Within HISS, HfTi2N2 (Immm) (at 7.5 GPa) (remark: without LO-TO splitting) is found to have a highest-frequency Γ mode without LO–TO splitting of 675 cm-1.